Simulation summary

We ran r²SCAN+rVV10 on orthorhombic Bi2O5Ti in Cmc2_1 and found that its G is 42 GPa and its elastic modulus is 99 GPa.
We ran DFT (r2SCAN) on cubic perovskite F3MnTl and found that its G is 29 GPa and its elastic modulus is 76 GPa.